Simulation summary

Compound  Space group  Case  Functional  Remark  Result
Ba3MgTa2O9  P-3m1  (0001) surface, ending in half a plane of Mg over Ba, from the bulk band edges  DFT-HSE06  -  valence band maximum below the vacuum level 4.78 eV
SrB₂S₄  P2₁/c  B-on-S antisite, site 4e at 0.47 0.2 0.06, in the growth that favours it most  r²SCAN with HSE06 band edges  further charges may be stable  ΔEf(q = -3) with the Fermi energy at the VBM 12.52 eV
C₁₂H₆Li₂O₄  P2₁/c  (001) slab, outermost layer H, subsurface O, from the bulk band edges  r²SCAN+rVV10  -  valence band maximum below the vacuum level 5.89 eV
beta-Si₃N₄  -  complex of O substituting for N and B substituting for Si  DFT-r2SCAN  the host may rearrange around O_N(-1)  Eb (positive if bound) for (B_Si–O_N)²⁻ from B_Si¹⁻ + O_N¹⁻ -0.39 eV
filled skutterudite SrRu₄Sb₁₂  -  (110) slab, outermost layer Sb, subsurface 2 Sb  DFT-r2SCAN  -  workfunction 4.40 eV
InGaN (50% In)  P6₃mc  random solid solution  DFT-r2SCAN  -  mixing enthalpy 45.7 meV atom⁻¹; symmetric Margules parameter W 0.365 eV per shared site; ρ 6.61 g/cm^3; (V − V_Vegard)/V_Vegard -0.2 %
SrAg2SiS4  I222  F on S's site  DFT-HSE06  -  ε(1+/1−) − Ev 1.19 eV; Ec − ε(1+/1−) 0.51 eV
CdSiAsP  I2₁2₁2₁  Si vacancy, in the growth that favours it most  r²SCAN with HSE06 band edges  further charges may be stable  ΔEf(q = +2) with the Fermi energy at the VBM 1.09 eV; ΔEf(q = +1) with the Fermi energy at the VBM 1.56 eV; ΔEf(q = 0) with the Fermi energy at the VBM 2.03 eV; ΔEf(q = -1) with the Fermi energy at the VBM 3.65 eV; ΔEf(q = -2) with the Fermi energy at the VBM 4.86 eV; ΔEf(q = -3) with the Fermi energy at the VBM 6.22 eV
MgHfN₂  R3̄m  (101̄7) slab, outermost layer half a layer of Mg, subsurface N, from the bulk band edges  DFT-HSE06  -  conduction band minimum below the vacuum level 2.00 eV
NbO(AsO4)  P4/n  Ti on Nb's site  r²SCAN with HSE06 band edges  further charges may be stable  ε(2+/0) − Ev 1.24 eV; Ec − ε(2+/0) 3.60 eV
beta-K₂CO₃  C2/c  O vacancy, site 8f at 0.17 0.4 0.69  DD-RSH-CAM  further charges may be stable  ε(2+/1+) − Ev 3.27 eV; Ec − ε(2+/1+) 5.72 eV; ε(1+/0) − Ev 4.68 eV; Ec − ε(1+/0) 4.31 eV
AuCu3-type ScGa₃  -  (110) slab, outermost layer half a layer of Ga, subsurface ScGa  DFT-r2SCAN  -  vertical relaxation of surface gallium (negative towards the centre of the slab) -0.15 Å
HgZn2Se3  Cc  (33-1) surface, ending in Se over HgZn2Se2, from the bulk band edges  r²SCAN+rVV10  -  conduction band minimum below the vacuum level 4.88 eV
Zn₂SiO₄  I4̄2d  O vacancy  r²SCAN with HSE06 band edges  further charges may be stable  ε(2+/0) − Ev 2.81 eV; Ec − ε(2+/0) 1.93 eV
Ag2CdO4  I41/a  Ag on Cd's site  r²SCAN with HSE06 band edges  -  ε(0/1−) − Ev 1.83 eV; Ec − ε(0/1−) 0.32 eV
InP  -  complex of the H interstitial and S substituting for P  DFT-r2SCAN  -  Eb (positive if bound) for (S_P–Hᵢ)²⁺ from S_P¹⁺ + Hᵢ¹⁺ -0.40 eV; Eb (positive if bound) for (S_P–Hᵢ)⁰ from S_P¹⁺ + Hᵢ¹⁻ 0.59 eV